Simulation summary

Crystal & Symmetry & System & Method & Remark & Result \\
\hline
BiInPt5 & P4/mmm, #123 & tin substitutional on bismuth, site fraction 1/4 & AM05 & doubtful: it includes the strain energy of another functional's geometry & substitution energy -1.1 eV \\
In2B2PAs3 & Cm, #8 & - & HSE06 & - & theoretical widest gap near the Fermi level 0.466 eV; theoretical gap between filled and empty levels 0.466 eV \\
Ir2CoGa4 & R-3m & Rh substituting for Ir, 1 in 8 & r²SCAN & - & substitution energy -0.3 eV \\
SnAlNb6 & Pm-3, #200 & - & PBEsol & doubtful: the cell and its end members may not have kept one structure & energy of mixing from Nb3Al and Nb3Sn in the Pm-3n structure 4.891 meV/atom \\
Hg2Zn3Se4Te & Imm2 & (010) surface, 6.3 Å film & r²SCAN & - & electron affinity 4.2 eV \\
TiZrSiGeTe2 & Pmm2, #25 & - & SOGGA & - & density of states within about 0.4 eV of the Fermi level 0.298 states/eV per atom; energy of mixing from ZrTiGe2Te2 and ZrTiSi2Te2 in the P4mm structure 8.158 meV/atom \\
CaBa5 (101) & P4/mmm, #123 & film 13.7 angstroms in thickness & r²SCAN+SOC & - & work function 2.3 eV \\
Al3CuIr2Hf3 & P31m, #157 & gold substitutional on iridium, site fraction 1/6 & LDA & - & density of states within about 0.4 eV of the Fermi level 0.343 states/eV per atom \\
Ti4CrN5 & I4/mmm & (110) surface, 8.4 Å film & r²SCAN & not the ground state & work function 3.0 eV \\
Ca5Zn2Al & Fmmm & neutral Al-on-Zn antisite, 32-atom cell, from the pure elements & vdW-DF3-opt2 & doubtful: it includes the strain energy of another functional's geometry & formation energy 0.1 eV \\
La2TeH4 & R-3m & neutral Te vacancy, 49-atom cell & PBE0 & - & theoretical widest gap near the Fermi level 1.768 eV; theoretical gap between filled and empty levels 1.368 eV \\
Cu10ZrSr & Pmmm, #47 & zinc substitutional on copper (site 2 of 5), site fraction 1/20 & r²SCAN & - & lattice constant a 4.019 Å; lattice constant b 5.035 Å; lattice constant c 8.740 Å; mean distance from the doped site to its 8 nearest neighbours 2.607 Å; change in volume per atom 0.752 % \\
SnV2O6 (11-20) & P-31m, #162 & film 7.3 angstroms in thickness & PBEsol & - & magnetic moment 0.0 μB/atom \\
Ag5Pt7 & P2/m, #10 & neutral platinum antisite on the silver site (next to 8 Ag and 4 Pt), in the platinum-rich limit, using a cell of 24 atoms & PBEsol & - & formation energy 0.3 eV \\
MgSc2Pt2 & P4/mbm & (100) surface, 3.7 Å film & PET-OMAD-S (machine-learned potential) & - & surface energy 1.5 J/m2 \\
Cr2B (010) & Fddd, #70 & film 5.5 angstroms in thickness & r²SCAN & - & density of states within about 0.2 eV of the Fermi level 0.818 states/eV per atom \\